Simulation summary

We ran r²SCAN+rVV10 on NbNi2Se3 (P21/m) and found that its mean imaginary part of the interband dielectric function from 800 to 2500 nm is 11. When Eu₃PbN (#221) is calculated with r²SCAN+rVV10, the nearest-neighbour bond length d(Eu–N) is 2.51 angstrom and the nearest-neighbour bond length d(Eu–Pb) is 3.55 angstrom. When rhombohedral BaPdPt<sub>2</sub>In<sub>4</sub> (R-3m) is calculated with r2SCAN, the Ba 5d projected DOS at the Fermi level (states/eV per Ba atom) is 0.37, the Pd 4d projected DOS at the Fermi level (states/eV per Pd atom) is 0.18, the Pt 5d projected DOS at the Fermi level (states/eV per Pt atom) is 0.23, the In 5s projected DOS at the Fermi level (states/eV per In atom) is 0.056 and the In 5p projected DOS at the Fermi level (states/eV per In atom) is 0.29. We ran r2SCAN on trigonal MgCd<sub>2</sub>O<sub>3</sub> (P-3m1) and found that its computed E<sub>g</sub>^dir is 1.27 eV.